Simulation summary

Cadmium impurity atoms dissolved in HfN (space group Fm-3m) (rich limits set by the pure elements or spontaneous vacancies, ignoring other compounds) was studied in optB86b-vdW on r²SCAN geometries (remark: the same calculation in r2SCAN missed its lab check), where its equilibrium Ea for Hf-vacancy-assisted diffusion from the ground-state site, Hf-rich equals 5.91 eV, its equilibrium Ea for N-vacancy-assisted diffusion from the ground-state site, Hf-rich equals 5.51 eV, its equilibrium Ea for Hf-vacancy-assisted diffusion from the ground-state site, N-rich equals 4.25 eV and its equilibrium Ea for N-vacancy-assisted diffusion from the ground-state site, N-rich equals 10.49 eV.
Dissolved La in HfB2 (space group P6/mmm) (rich limits set by the pure elements or spontaneous vacancies, ignoring other compounds) was studied in PBEsol on r²SCAN geometries (remark: the same calculation in r2SCAN missed its lab check; may not be converged with the cell's size; this route is in doubt), where its equilibrium Ea for Hf-vacancy-assisted diffusion from the ground-state site, Hf-rich equals 11.55 eV and its equilibrium Ea for Hf-vacancy-assisted diffusion from the ground-state site, B-rich equals 8.31 eV.